reduced-density amorphous InGaZnO4 (ρ = 5.24 g cm⁻³), O atom (bonded to 2 In and 2 Zn at 1.97 to 2.29 Å), undefected host, quenched structure no. 5 by r2SCAN (remark: such values missed their lab check; a learned potential made the glass) => ¹⁷O quadrupole coupling C_Q (eQV_zz/h) -1.84 MHz, electric field gradient asymmetry parameter 0.09